Task: estimate the r2SCAN result for Cr2W5 [C2/m] (-1.2% biaxial strain in the (010) plane).
Answer: longest distance from W to its first shell of neighbours 3.121 Å and strain normal to the (010) plane 0.909 %